Simulation summary

DFT (r2SCAN) gives GaZn3Pt3 (R-3m) a Ga quadrupolar coupling magnitude of 34.6 MHz and a highest NQR transition frequency for Ga of 17.3 MHz.

DFT (r2SCAN) predicts that Zn2Au2CaSr (P-3m1) has a Ca quadrupolar coupling magnitude of 0.672 MHz, a highest NQR transition frequency for Ca of 0.144 MHz, a Vzz at the Zn nucleus of 8.10 ×10²¹ V/m², a Zn quadrupolar asymmetry parameter ηQ of 0.00, a Zn quadrupolar coupling magnitude of 23.9 MHz and a highest NQR transition frequency for Zn of 7.16 MHz.

r2SCAN+rVV10 gives C6H2N6O2 (P2_1/c) an O quadrupolar coupling magnitude of 11.0 MHz and a highest NQR transition frequency for O of 3.27 MHz.

DFT (r2SCAN) gives Nd3B2N4 (Immm) a N quadrupolar coupling magnitude of 1.36 MHz and a highest NQR transition frequency for N of 1.19 MHz.

r2SCAN+rVV10 predicts that Ba2Ga2As2P (C2/m) has a Ga quadrupolar coupling magnitude of 9.99 MHz, a highest NQR transition frequency for Ga of 5.00 MHz, a Vzz at the As nucleus of 13.2 ×10²¹ V/m², an As quadrupolar asymmetry parameter ηQ of 0.82, an As quadrupolar coupling magnitude of 99.5 MHz and a highest NQR transition frequency for As of 55.0 MHz.

DFT (r2SCAN) gives Co2Sc2Ge2C (C2/m) a Co quadrupolar coupling magnitude of 25.8 MHz, a highest NQR transition frequency for Co of 5.44 MHz, a Vzz at the Ge nucleus of 8.88 ×10²¹ V/m², a Ge quadrupolar asymmetry parameter ηQ of 0.11, a Ge quadrupolar coupling magnitude of 42.1 MHz and a highest NQR transition frequency for Ge of 7.01 MHz.

DFT (r2SCAN) predicts that ReHfSi (P-62m) has a Re quadrupolar coupling magnitude of 880 MHz and a highest NQR transition frequency for Re of 264 MHz.

DFT (r2SCAN) predicts that IrMgSc (I4mm) has a Mg quadrupolar coupling magnitude of 1.65 MHz and a highest NQR transition frequency for Mg of 0.496 MHz.

DFT (r2SCAN) gives BeTa2 (I4/mcm) a Be quadrupolar coupling magnitude of 0.244 MHz and a highest NQR transition frequency for Be of 0.122 MHz.

DFT (r2SCAN) gives RhSrAsO6 (P312) an O quadrupolar coupling magnitude of 5.17 MHz and a highest NQR transition frequency for O of 1.38 MHz.

DFT (r2SCAN) gives RbVO2(SeO4)·3H2O (P21) a V quadrupolar coupling magnitude of 8.92 MHz, a highest NQR transition frequency for V of 1.77 MHz, a Vzz at the Se nucleus of -6.55 ×10²¹ V/m² and a Se quadrupolar asymmetry parameter ηQ of 0.26.

DFT (r2SCAN) gives Sc2MgRh2 (Immm) a Mg quadrupolar coupling magnitude of 14.1 MHz, a highest NQR transition frequency for Mg of 4.03 MHz, a Vzz at the Rh nucleus of -12.5 ×10²¹ V/m² and a Rh quadrupolar asymmetry parameter ηQ of 0.61.

r2SCAN+rVV10 gives ZrK2I2Cl4 (I4/mmm) a Zr quadrupolar coupling magnitude of 42.0 MHz, a highest NQR transition frequency for Zr of 12.6 MHz, a Vzz at the I nucleus of 16.9 ×10²¹ V/m², an I quadrupolar asymmetry parameter ηQ of 0.00, an I quadrupolar coupling magnitude of 281 MHz and a highest NQR transition frequency for I of 84.4 MHz.

r2SCAN+U gives VTaMg2O6 (P2_1/m) a V quadrupolar coupling magnitude of 10.4 MHz and a highest NQR transition frequency for V of 2.23 MHz.

DFT (r2SCAN) predicts that ZnRb2Cl2F2 (I4/mmm) has a Zn quadrupolar coupling magnitude of 16.5 MHz, a highest NQR transition frequency for Zn of 4.96 MHz, a Vzz at the Cl nucleus of 10.5 ×10²¹ V/m², a Cl quadrupolar asymmetry parameter ηQ of 0.00, a Cl quadrupolar coupling magnitude of 20.7 MHz and a highest NQR transition frequency for Cl of 10.4 MHz.

r2SCAN+rVV10 gives tetragonal perovskite cesium lead iodide dibromide (P4/mbm) a Br quadrupolar coupling magnitude of 139 MHz and a highest NQR transition frequency for Br of 69.6 MHz.

DFT (r2SCAN) predicts that Hf2Pt9Ge (P4/mmm) has a Ge quadrupolar coupling magnitude of 1.45 MHz and a highest NQR transition frequency for Ge of 0.242 MHz.

DFT (r2SCAN) gives Ga5CrHf (P4/mmm) a Cr quadrupolar coupling magnitude of 0.912 MHz and a highest NQR transition frequency for Cr of 0.456 MHz.

r2SCAN+rVV10 gives C11H15BINO4 (P2_1) a N quadrupolar coupling magnitude of 1.11 MHz, a highest NQR transition frequency for N of 1.07 MHz, a Vzz at the I nucleus of 107 ×10²¹ V/m², an I quadrupolar asymmetry parameter ηQ of 0.11, an I quadrupolar coupling magnitude of 1782 MHz and a highest NQR transition frequency for I of 533 MHz.

DFT (r2SCAN) predicts that LiEu2CN2I3 (Fd-3m) has a N quadrupolar coupling magnitude of 0.740 MHz, a highest NQR transition frequency for N of 0.555 MHz, a Vzz at the I nucleus of 3.83 ×10²¹ V/m², an I quadrupolar asymmetry parameter ηQ of 0.04, an I quadrupolar coupling magnitude of 63.7 MHz and a highest NQR transition frequency for I of 19.1 MHz.

DFT (r2SCAN) predicts that SnZrHfC (P-3m1) has a Zr quadrupolar coupling magnitude of 15.7 MHz, a highest NQR transition frequency for Zr of 4.72 MHz, a Vzz at the Sn nucleus of -29.8 ×10²¹ V/m² and a Sn quadrupolar asymmetry parameter ηQ of 0.00.

DFT (r2SCAN) gives MoPd2Au (R-3m) a Pd quadrupolar coupling magnitude of 94.5 MHz and a highest NQR transition frequency for Pd of 28.3 MHz.

r2SCAN+U gives FeLaSrO4 (I4mm) a La quadrupolar coupling magnitude of 64.1 MHz, a highest NQR transition frequency for La of 13.7 MHz, a Vzz at the Fe nucleus of 5.74 ×10²¹ V/m² and a Fe quadrupolar asymmetry parameter ηQ of 0.00.

DFT (r2SCAN) predicts that GaTa2 (I4/mcm) has a Ga quadrupolar coupling magnitude of 28.7 MHz and a highest NQR transition frequency for Ga of 14.3 MHz.